crystal; case; functional; Zn–O(leaving group) Wiberg bond index; charge of the central Zn in Knizia's intrinsic atomic orbital scheme [e]; IAO charge on the leaving O [e]
second transition state in the aqueous cleavage of the Zn-O bond of Zn(OH)(H2O)2-OSn(OH)3 (a cluster model of an oxide of In, Ga, Zn or Sn, such as IGZO or ITO) by H2O2 (keeping its O-O bond); "3 further explicit waters, etchant at 1 mol/L, a path on which the metal first binds the new group; at this point: H transfer"; ωB97M-V/SMD//B3LYP-D4; 0.14; 1.56; -0.99